Formula & Symmetry & Case & Theory & Remark & Result \\
\hline
hexagonal WAl$_5$ & P6$_3$22 & point defect Ir$_\text{Al}$ (site 3 of 3), 1 in 30 & DFT-HSE06 & - & D(E) averaged from about 0.4 eV below to about 0.4 eV above E$_F$ 0.194 states/eV per atom \\
rhombohedral Ga$_7$P$_6$As & R3 & point defect V$_\text{Ga}$[0] (site 1 of 3), 28-atom cell & DD-r²SCANH & - & theoretical largest E$_g$ near the Fermi energy 1.421 eV; theoretical ε(lowest unoccupied) − ε(highest occupied) 0.403 eV; total spin moment m$_s$ of the cell 3 μ_B; maximum atom-resolved spin moment 0.376 μ_B \\
SrMnNiGe2 & I-4m2 & (100) surface, 6.2 Å film & DFT-r2SCAN & doubtful & surface energy γ 1.2 J m-2 \\
monoclinic In$_3$GaSe$_4$ & Cm & point defect Zn$_\text{In}$ (site 3 of 3), 1 in 12 & PET-OMat-S (machine-learned potential) & doubtful: it includes the strain energy of another functional's geometry & substitutional energy 0.3 eV \\
tetragonal Ag$_5$F$_4$Br (100) surface & I4/m & 7.8 Å film & BEEF-vdW & doubtful: the cells may differ in a second way, such as a distortion that only some of them made, so their differences needn't come from the stated change & ionization potential (IP) 5.8 eV \\
hexagonal cuprous phosphide & - & point defect V$_\text{Cu}$[0] (site 3 of 4), 24-atom cell, P-rich & DFT-HSE06 & doubtful: it includes the strain energy of another functional's geometry & E$_{form}$ -0.2 eV \\
monoclinic gadolinium orthoniobate (010) surface & C2/c & 5.5 Å film & HISS & - & EA 2.4 eV \\
Co4NiCu & R3 & neutral Cu vacancy, 24-atom cell & DFT-r2SCAN & - & mean radial shift ⟨Δr⟩ of the defect's first neighbours (negative if inward) -0.041 Å; maximum change in position of a host atom 0.061 Å \\
PtPd3 & P-6m2 & (11-20) surface, 6.8 Å film & r²SCAN+D3(BJ)+SOC & - & D(E) averaged from about 0.2 eV below to about 0.2 eV above E$_F$ 1.689 states/eV per atom \\
monoclinic La$_3$Ag$_4$Sn$_2$Ge$_2$ & C2/m & - & DFT-r2SCAN & - & lattice parameter a 8.599 Å; cell length b 15.47 Å; lattice constant c 4.669 Å; density 7.835 g cm⁻³; mean nearest-neighbor separation 2.840 Å; lattice angle β of the conventional cell 122.9 degrees \\
tetragonal LiZnSc$_4$Ni$_2$ & P4/mmm & - & vdW-DF-C09 & doubtful: it includes the strain energy of another functional's geometry & mixing energy relative to LiSc$_2$Ni and ZnSc$_2$Ni in the P4/mmm structure -13.32 meV per atom \\
tetragonal NbSn$_2$ (101) surface & I4/mcm & 6.5 Å film & DFT-r2SCAN & doubtful: the cells may differ in a second way, such as a distortion that only some of them made, so their differences needn't come from the stated change & electron work function 4.3 eV \\
hexagonal LaCu$_3$Ge$_2$ (10$\bar{1}$0) surface & P6$_3$/mmc & 3.5 Å film & HSE12 & doubtful & D(E) averaged from about 0.2 eV below to about 0.2 eV above E$_F$ 0.307 states/eV per atom \\
monoclinic MgZnGe$_3$O$_8$ & Cm & point defect Sb$_\text{Ge}$ (site 1 of 2), 8.33% Sb & DFT-r2SCAN & - & lattice parameter a 9.918 Å; cell length b 5.706 Å; lattice constant c 4.989 Å; average bond length at the dopant site (6 nearest neighbors) 2.076 Å; ΔV$_{atom}$/V$_{atom}$ 2.404 % \\
Sn2Ge2SeTe3 & P-1 & - & DFT-PBEsol & - & average volume per atom 27 Å^3/atom \\
trigonal Ta$_3$Nb$_2$CrC$_6$ & P3m1 & - & DFT-r2SCAN & - & lattice parameter a 3.150 Å; lattice constant c 15.16 Å \\